Computed values

rutile O₂Ti (P4₂/mnm, #136), Tc substitutional on Ti, charge -1, spin 1, about D2h symmetry, nucleus: Ti with 6 O at 1.92 to 1.98 Å, 3.6 Å from the atom with the most spin, mean of 4 alike; HSE06; atomic spin population (Voronoi partitioning): 0.003 electrons; integrated d spin density inside the atomic PAW sphere: 0.003 electrons
hydroxylated rutile SnO2(110), with 4.7 terminal OH and 4.7 bridging OH per nm², reaction O-H* + InEt3 → O-InEt2* + C2H6 (first ligand exchange), 1.29 nm² cell; HSE06-D3(BJ)//r²SCAN+rVV10 (remark: r2SCAN+rVV10 missed its lab check on barriers; a lower path may exist; charge probably enters the slab's conduction band, so it's sensitive to the k-mesh and method; other bonds change too; sensitive to the slab's thickness); E_a (relative to the adsorbed state): 0.30 eV; overall reaction barrier, maximum energy rise from any state to a subsequent state, including product desorption: 0.30 eV
amorphous In-Zn oxide (In:Zn = 5:1), In atom (bonded to 5 O; 2.91 Å from the defect) at interstitial H (charge -1; as a hydroxyl; nearest metals In at 2.5 Å, In at 2.6 Å, In at 2.6 Å, In at 2.8 Å and In at 2.9 Å); LAK on r²SCAN geometries (remark: such values missed their lab check, which had only other elements; a learned potential made the glass; it may ionize in a larger cell; metals trap two of the electrons, and in HSE06 such forms are almost never as stable as charge +1); indium-115 quadrupolar coupling C_Q: 196 MHz
Al₂Pt (Fm3̄m, #225), Cd substitutional on Pt; PBEsol on r²SCAN geometries (remark: not checked against measurements); defect formation energy of dissolved Cd, chemical potentials fixed by bulk Cd and bulk Pt: 3.06 eV